Computed values

According to r2SCAN+rVV10, the (1 1 1̄) facet of Ac₅Te₇ (C2/m, #12) has a surface energy of 0.67 J/m2.
At the r2SCAN+rVV10 level, K₃BiAs₆Se₁₂ (P3̄, #147) shows a net magnetic moment of 0.00 μB/atom.
According to DD-r2SCANH with spin-orbit coupling, GePN₃ (P2₁, #4) has an excess of the least direct gap over the band gap by DD-r2SCANH of 0.08 eV.
At the the study of doping limits (r2SCAN, against HSE06's band edges) level, IrPSe (P2₁3, #198) shows a n-type doping limit below the conduction-band bottom of 0.14 eV, a p-type doping limit above the valence-band top of 0.31 eV and a lower doping limit of 0.14 eV.
According to DFT-HSE06, BiAsSe3 (Pnma) has a theoretical least direct gap of 0.96 eV and a theoretical band gap with spin-orbit coupling of 0.77 eV.
At the DFT-r2SCAN level, the (1 1 0) facet of Ti₈C₃N₂ (C2/m, #12) shows a surface energy of 2.54 J/m2.
At the r2SCAN+rVV10 level, Lu₂Ir (Pnma, #62) shows an elongation of the equilibrium shape of 1.06, a flatness of the equilibrium shape of 1.035, a share of the equilibrium shape on its main form of face of 22 %, a mean surface energy of the equilibrium shape of 1.44 J/m², a formation energy of a 5 nm particle of -0.562 eV per atom and a sphericity of the equilibrium shape of 0.96.
At the DFT-r2SCAN level, La₈Ga₂Ti₂O₁₉ (P1̄, #2) shows a density of 5.57 g/cm³, an energy above competing phases of 6 meV/atom and a cohesive energy of 6.69 eV/atom.
According to DFT-HSE06, KSrP (Pnma, #62) has a theoretical least direct gap of 2.21 eV and a theoretical band gap with spin-orbit coupling of 2.21 eV.
At the DFT-r2SCAN level, Fe₅IrSi₂ (P4̄m2, #115) shows a density of 9.40 g/cm³, an energy above competing phases of 11 meV/atom, a cohesive energy of 5.27 eV/atom and a states at Fermi level of 0.62 per eV per atom.
According to DFT-r2SCAN, Mg3Mo2O9 (Pnma) (no spin) has a formation energy of -2.54 eV/atom.
According to DFT-HSE06, Sn₂₄Ge₇WTe₃₂ (R3m, #160) has a theoretical band gap of 0.00 eV.